[DFT (r2SCAN)] Si: the Si(001) surface with 2 As and 4 H added, structure 719ee2: energy referenced to the starting point = -0.84 eV